crystal; space group; system; functional; remark; result
L12 CrPd3; Pm-3m, #221; biaxial ε∥ = +1.6%, (001) plane; r²SCAN+rVV10; -; "density of electronic states g(E) within roughly 0.4 eV on either side of the Fermi level 1.090 states/eV per atom; largest local spin magnetic moment μ_spin 3.548 μB; energy difference ΔE with respect to the unstrained lattice 3.415 meV/atom; mean in-plane stress (negative in compression) 2.282 GPa"
AgIn5; I4/mcm, #140; under 3 GPa; DFT-PBEsol; doubtful; density of electronic states g(E) within roughly 0.4 eV on either side of the Fermi level 0.350 states/eV per atom
Sc4CSeS2; P-1; -; BEEF-vdW; -; density of electronic states g(E) within roughly 0.4 eV on either side of the Fermi level 0.347 states/eV per atom
HfMn3Ga8; P3m1; at 3 GPa; BLYP; -; "density of electronic states g(E) within roughly 0.4 eV on either side of the Fermi level 0.483 states/eV per atom; spin polarisation near the Fermi level -5.00 %; largest local spin magnetic moment μ_spin 3.487 μB"